Simulation summary

HISS predicts that a Si dangling bond (backed by two Ge and one O) near the interface of HfO2/SiO2 on Si0.75Ge0.25(001) strained to Si (0.4 Å into the Si0.75Ge0.25 from interface 4, the lower (001) face of Si0.75Ge0.25 against SiO2, total charge -1, reaction: Si-H → H in one of that atom's back bonds) (remark: one path at one site in one model; the same calculation in HSE06 missed its lab check) has an energy of the transition state relative to the neutral passivated site alone and an electron at the conduction edge of Si0.75Ge0.25 of 2.56 eV.